{"formula": "FeCoPtNi", "sg": "Pmmm, No. 47", "xc": "PBEsol+SOC", "near-Fermi-level density of states (DOS, window half-width ≈ 0.2 eV) [states/eV per atom]": 0.736, "highest spin moment of any atom [Bohr magnetons]": 2.827, "maximum absolute local orbital moment [Bohr magnetons]": 0.080}
{"formula": "Hf3ZrO8", "sg": "Amm2, No. 38", "case": "biaxially strained by +3% in the (001) plane", "xc": "r2SCAN meta-GGA", "remark": "without LO-TO splitting", "top zone-centre optical mode [1/cm]": 647}
{"formula": "ScCl3", "sg": "P63/m, No. 176", "xc": "SevenNet-l3i5 (machine-learned potential)", "remark": "doubtful: it relaxed to a cell whose proportions differ from the given one's by over 8%", "Voigt–Reuss–Hill shear modulus [GPa]": 4.09, "E_VRH [GPa]": 10.29, "stiffness matrix element C11 [GPa]": 2.63, "stiffness matrix element C12 [GPa]": 1.31, "stiffness matrix element C13 [GPa]": 1.21, "stiffness matrix element C33 [GPa]": 97.87}
{"formula": "Co5Pd2", "sg": "C2/m, No. 12", "xc": "BEEF-vdW", "remark": "doubtful: it includes the strain energy of another functional's geometry", "formation energy from the elements [eV/atom]": 0.1}
{"formula": "C18H19Br2FeN6O3S2", "sg": "Cc, No. 9", "xc": "DFT-LDA", "calculated electronic band gap [eV]": 0.5}
{"formula": "Hf2Nb2B3", "sg": "C2/m", "case": "-1% biaxial strain in the (001) plane", "xc": "PET-OMAD-S (machine-learned potential)", "elastic strain energy [meV per atom]": 2.959, "mean in-plane normal stress in the tension-positive convention [GPa]": -3.285}
{"formula": "LiMnAu2", "sg": "Fm-3m, No. 225", "case": "parallel spins", "xc": "WC", "magnetization M [μB per atom]": 1.1}
{"formula": "Mo2S2SeTe", "case": "isolated sheet, +0.8% in-plane biaxial strain", "xc": "DFT-LDA", "remark": "doubtful", "m_h* (harmonic average over directions) [m_0]": 0.684}